Computed values

compound; space group; functional; computed band gap [eV]
As2 Bi4 Se3; No. 164; vdW-DF3-opt2; 0.05
Li1 Mg1 Nb1 O4; No. 95; HSE; 5.47
Bi24PtAs7S48; P1; HSE; 1.27
Be1 Hg3 Te4; No. 121; HSE; 0.80